Computed values

compound, system, theory, remark, result
HF-mediated Si–N bond cleavage in the Si(OH)₃-NH₂ cluster model of SiN_x in water, "cluster-continuum, 1 added explicit waters, etchant at 1 M, addition–elimination via an adduct", PBE0-D3(BJ)/SMD//B3LYP-D4, this method missed its lab check, "Gibbs free energy of the reactant complex relative to the separated reactants at 25 °C 3.3 kJ/mol; free energy of the Si–F bond-forming transition state TS1 relative to the isolated reactants at 25 °C 28.1 kJ/mol; ΔG(INT) vs. separated reactants (adduct, 25 °C) -49.6 kJ/mol; ΔG_TS2 relative to the free reactants (Si-N breaking, T = 25 °C) -30.0 kJ/mol; product-complex free energy at 25 °C, referenced to the free reactants -52.0 kJ/mol"
Si–H bond breaking in the silicon cluster model Si(SiH₃)(OH)₂–H by neutral HF and the H₃O⁺ cation in aqueous solution, "3 additional explicit water molecules, 1 M preassociated etchant, associative pathway", DLPNO-CCSD(T)/CBS//B3LYP-D4 plus ωB97M-V/SMD solvation, this method missed its lab check, "Gibbs free energy of the reactant complex relative to the separated reactants at 25 °C 22.9 kJ/mol; free energy of activation from the separated reactants to the first transition state at 25 °C (Si–F bond formation with 3 hydrogen transfers) 59.3 kJ/mol; ΔG(INT) vs. separated reactants (adduct, 25 °C) 7.9 kJ/mol; Gibbs free energy of TS2 (Si–H cleavage and 2 H transfers) relative to the separated reactants at 25 °C 72.9 kJ/mol; product-complex free energy at 25 °C, referenced to the free reactants -93.1 kJ/mol"
cleavage of the Si–O bond in the cluster model Si(NH₂)₂(OH)–OSiH₃ of silicon oxynitride by HF with HCl in water, "3 additional explicit water molecules, 1 M preassociated etchant, associative pathway", LC-ωPBE-D3(BJ)/SMD//B3LYP-D4, this method missed its lab check, "Gibbs free energy of the reactant complex relative to the separated reactants at 25 °C -22.9 kJ/mol; Gibbs energy of activation for TS1 measured from the separated reactants (Si-F formation and H transfer, 25 °C) -7.9 kJ/mol; ΔG(INT1, adduct) at 25 °C relative to separated reactants -59.2 kJ/mol; Gibbs energy ΔG of the 2nd intermediate (addition complex) relative to the infinitely separated reactants at 25 °C -44.0 kJ/mol; Gibbs free energy of TS3 (3 H transfers) relative to the separated reactants at 25 °C -43.3 kJ/mol; ΔG(INT3, adduct) vs. separated reactants at 25 °C -104.4 kJ/mol"
the aqueous cleavage of the Si-Si bond of Si(OH)3-SiH2F (a cluster model of silicon) by HF, "3 further explicit waters, etchant at 1 mol/L, associative path", ωB97M-V/SMD//B3LYP-D4, this method missed its lab check, "Gibbs free energy of the reactant complex relative to the separated reactants at 25 °C 21.5 kJ/mol; free energy of activation from the separated reactants to the first transition state at 25 °C (Si–F bond formation with 2 hydrogen transfers) 40.8 kJ/mol; ΔG(INT1, adduct) at 25 °C relative to separated reactants 29.5 kJ/mol; free energy of the second transition state (Si–Si bond breaking) with respect to the isolated reactants at 25 °C 74.0 kJ/mol; ΔG of the second intermediate vs. separated reactants (bond broken, new group bound to the center, 25 °C) 48.2 kJ/mol; Gibbs free energy of TS3 (3 H transfers) relative to the separated reactants at 25 °C 49.5 kJ/mol"
"acid hydrolysis reaction of SiF₃-OTi(OH)₃ with H₃O⁺ (aqueous Si–O cleavage, Ti silicate cluster model)", "3 extra explicit H2O, [etchant] = 1 M, associative pathway", r2SCAN-D4/SMD//B3LYP-D4, "this method missed its lab check; includes the metal's uptake of water; the metal may hold too few waters; forms with a further bridge, which can be much lower, were left out", "Gibbs free energy of the reactant complex relative to the separated reactants at 25 °C -2.7 kJ/mol; free energy of the Si–O bond-forming transition state TS1 relative to the isolated reactants at 25 °C 21.4 kJ/mol; ΔG(INT1, adduct) at 25 °C relative to separated reactants 12.9 kJ/mol; G_rel of the 2nd TS (H transfer, 25 °C, reference: reactants at infinite separation) 10.7 kJ/mol; Gibbs energy ΔG of the 2nd intermediate (addition complex) relative to the infinitely separated reactants at 25 °C 8.2 kJ/mol; relative Gibbs energy of TS3 (Si-O scission, 25 °C, separated reactants = 0) 38.4 kJ/mol"
the aqueous cleavage of the In-N bond of InCl2(H2O)-NHIn(OH)2(H2O) (a cluster model of InN) by F⁻, "3 further explicit waters, etchant at 1 mol/L, a path on which the metal first binds the new group", PBE0-D3(BJ)/SMD//B3LYP-D4, "this method missed its lab check; includes the metal's uptake of water; the metal may hold too few waters; forms with a further bridge, which can be much lower, were left out", "Gibbs free energy of the reactant complex relative to the separated reactants at 25 °C -11.7 kJ/mol; free energy of the In–F bond-forming transition state TS1 relative to the isolated reactants at 25 °C 14.3 kJ/mol; G_rel of the intermediate after coordination of a new non-water ligand to the metal and before bond cleavage (25 °C, reference: separated reactants) -18.8 kJ/mol; ΔG_TS2 relative to the free reactants (In-N breaking, T = 25 °C) 50.0 kJ/mol; product-complex free energy at 25 °C, referenced to the free reactants -25.0 kJ/mol"
the aqueous oxidation of the Ge-Ge bond of GeH2(OH)-GeH3 (a cluster model of germanium) by ClO⁻, "3 further explicit waters, etchant at 1 mol/L, multistep oxidation", PBE0-D3(BJ)/SMD//B3LYP-D4, this method missed its lab check, "Gibbs free energy of the reactant complex relative to the separated reactants at 25 °C 20.9 kJ/mol; ΔG(INT) vs. separated reactants (adduct, 25 °C) 37.1 kJ/mol; Gibbs energy of the second transition state relative to the separated reactants (Ge-O forms, Ge-Ge breaks and O-Cl breaks, 25 °C) 79.5 kJ/mol; product-complex free energy at 25 °C, referenced to the free reactants -320.7 kJ/mol"
the aqueous cleavage of the Si-H bond of SiH(GeH3)2-H (a cluster model of SiGe) by HF with H3O⁺, "3 further explicit waters, etchant at 1 mol/L, its parts already together, direct path with no adduct", PBE0-D3(BJ)/SMD//B3LYP-D4, this method missed its lab check, "Gibbs free energy of the reactant complex relative to the separated reactants at 25 °C 26.5 kJ/mol; activation free energy ΔG‡ for Si–H scission with Si–F bond formation and 3 H transfers at 25 °C (referenced to infinitely separated reactants) 97.5 kJ/mol; product-complex free energy at 25 °C, referenced to the free reactants -21.2 kJ/mol"
"aqueous SiF₃-NHSi(CH₃)₃ + HF + H₃O⁺ reaction (Si–N cleavage, SiCN cluster model)", "3 additional explicit water molecules, 1 M preassociated etchant, associative pathway", ωB97M-V/C-PCM//B3LYP-D4, this method missed its lab check, "Gibbs free energy of the reactant complex relative to the separated reactants at 25 °C 42.3 kJ/mol; ΔG(INT) vs. separated reactants (adduct, 25 °C) -29.1 kJ/mol; ΔG_TS2 relative to the free reactants (Si-N breaking, T = 25 °C) 33.3 kJ/mol; product-complex free energy at 25 °C, referenced to the free reactants -74.4 kJ/mol"
the aqueous cleavage of the B-O bond of [BF3-OSiH3]⁻ (a cluster model of borosilicate glass) by acid hydrolysis with H3O⁺, "3 further explicit waters, etchant at 1 mol/L, direct path with no adduct", r2SCAN-D4/SMD//B3LYP-D4, this method missed its lab check, "Gibbs free energy of the reactant complex relative to the separated reactants at 25 °C 10.6 kJ/mol; free energy of the activated complex relative to the isolated reactants, new B-O bond forming as an old B-O bond breaks with H transfer, 25 °C 99.9 kJ/mol; product-complex free energy at 25 °C, referenced to the free reactants 20.5 kJ/mol"
"aqueous Ti(OH)F₂-OTi(OH)₃ + HCl reaction (Ti–O cleavage, TiO₂ cluster model)", "pathway with the new ligand coordinating to the metal first, 3 additional explicit waters, preformed etchant complex at 1 mol/L", PBE0-D3(BJ)/SMD//B3LYP-D4, "this method missed its lab check; includes the metal's uptake of water; the metal may hold too few waters; forms with a further bridge, which can be much lower, were left out", "Gibbs free energy of the reactant complex relative to the separated reactants at 25 °C -31.4 kJ/mol; G_rel of the intermediate after coordination of a new non-water ligand to the metal and before bond cleavage (25 °C, reference: separated reactants) 2.6 kJ/mol; ΔG_TS2 relative to the free reactants (Ti-O breaking, T = 25 °C) 18.9 kJ/mol; product-complex free energy at 25 °C, referenced to the free reactants -4.8 kJ/mol"
aqueous hydrolysis of the silicon model compound SiH(SiH₃)₂-SiH₃ at the Si-Si bond, "pure water, 4 explicit water molecules added, direct reaction, no adduct formed", PBE0-D3(BJ)/SMD//B3LYP-D4, this method missed its lab check, "Gibbs free energy of the reactant complex relative to the separated reactants at 25 °C 25.5 kJ/mol; free energy of the activated complex relative to the isolated reactants, Si-O bond forming as the Si-Si bond breaks with H transfer, 25 °C 142.8 kJ/mol; product-complex free energy at 25 °C, referenced to the free reactants -11.8 kJ/mol"
cleavage of the Si–O bond in the Sn silicate model cluster Si(OH)₃-OSn(OH)₃ by aqueous OH⁻, "3 extra explicit H2O, [etchant] = 1 M, associative pathway", LC-ωPBE-D3(BJ)/SMD//B3LYP-D4, "this method missed its lab check; includes the metal's uptake of water; the metal may hold too few waters; forms with a further bridge, which can be much lower, were left out", "Gibbs free energy of the reactant complex relative to the separated reactants at 25 °C -93.8 kJ/mol; Gibbs energy of activation for TS1 measured from the separated reactants (Si-O formation and H transfer, 25 °C) -22.8 kJ/mol; ΔG(INT) vs. separated reactants (adduct, 25 °C) -47.8 kJ/mol; ΔG_TS2 relative to the free reactants (Si-O breaking, T = 25 °C) -35.6 kJ/mol; product-complex free energy at 25 °C, referenced to the free reactants -79.6 kJ/mol"
"Si–Si hydrolysis of Si(SiH₃)₂(OH)-SiH₃ (silicon cluster model, aqueous, NH₃-assisted)", "microsolvated by 3 additional H2O, c(etchant) = 1 mol/L, direct path without an adduct", r2SCAN-D4/SMD//B3LYP-D4, this method missed its lab check, "Gibbs free energy of the reactant complex relative to the separated reactants at 25 °C 4.3 kJ/mol; ΔG‡ relative to separated reactants at 25 °C (TS1: Si–O forming, Si–Si breaking, H transfer) 56.6 kJ/mol; intermediate free energy referenced to the free reactants (bond broken, entering group bonded to the centre, 25 °C) 38.6 kJ/mol; G_rel of the 2nd TS (H transfer, 25 °C, reference: reactants at infinite separation) 29.6 kJ/mol; product-complex free energy at 25 °C, referenced to the free reactants -76.6 kJ/mol"
"aqueous cleavage of the Ge-Ge bond of Ge(OH)-Ge at a corner of a ten-atom cage cut from germanium and capped with H, as on a (111) face (a cluster model of germanium) by HF", "3 extra explicit H2O, [etchant] = 1 M, associative pathway", ωB97M-V/C-PCM//B3LYP-D4, this method missed its lab check, "Gibbs free energy of the reactant complex relative to the separated reactants at 25 °C 23.5 kJ/mol; free energy of the Ge–F bond-forming transition state TS1 relative to the isolated reactants at 25 °C 125.3 kJ/mol; ΔG(INT1, adduct) at 25 °C relative to separated reactants 96.7 kJ/mol; ΔG of the second intermediate vs. separated reactants (bond broken, new group bound to the center, 25 °C) 136.4 kJ/mol; free energy of the third activated complex (H transfer) relative to the sum of the individual reactant free energies at 25 °C 136.3 kJ/mol; product-complex free energy at 25 °C, referenced to the free reactants 28.2 kJ/mol"
H₃O⁺-assisted hydrolysis of Si(OH)₃–OSiH₃ (a cluster mimicking SiO₂) at the Si–O bond in water, "4 extra explicit H2O, [etchant] = 1 M, associative pathway", PBE0-D3(BJ)/SMD//B3LYP-D4, "this method missed its lab check; probably too high, as the hydronium must stay beside the bond", "Gibbs free energy of the reactant complex relative to the separated reactants at 25 °C 20.4 kJ/mol; ΔG(INT1, adduct) at 25 °C relative to separated reactants 63.1 kJ/mol; Gibbs energy ΔG of the 2nd intermediate (addition complex) relative to the infinitely separated reactants at 25 °C 81.3 kJ/mol; G_rel of TS3 (breaking Si···O bond, 2 H transfers, zero at separated reactants, 25 °C) 80.9 kJ/mol; product-complex free energy at 25 °C, referenced to the free reactants 35.3 kJ/mol"